Compound, Symmetry, Functional, Remark, Calculated band gap [eV]
BaAgNbS4, "P2_1/m, monoclinic", HSE06, -, 2.63
C12H18Dy2N2NiO20, "P-1, triclinic", r2SCAN+U+rVV10, 4f levels left out, 3.30
Rb2CoI4, "P2_1/m, monoclinic", r2SCAN+U+rVV10, -, 2.57
Sc2Ag8Zn, "C2/m, monoclinic", r2SCAN, -, 0.00
Yb2TeO6, "P321, trigonal", r2SCAN, -, 0.66
V2RuIr, "Immm, orthorhombic", r2SCAN, -, 0.00
FeNiPd4, Cmmm, HSE06, -, 0.00
ScRuCu2, "P4/mmm, tetragonal", r2SCAN, -, 0.00